Compound	Space group	Case	Method	Ionization energy [eV]
CdGa4Sb4S	R3m	(11-20) surface, 4.3 Å film	GGA-PBEsol	5.0